Simulation summary

NbO5V in P4/nmm, no. 129, uniaxial [001] strain of +1% | r²SCAN | calculated minimum direct band gap 2.075 eV
MnZn in P4/mmm, no. 123, up-up-down magnetic order | GGA-PBEsol | total magnetic moment per atom 0.43 μB per atom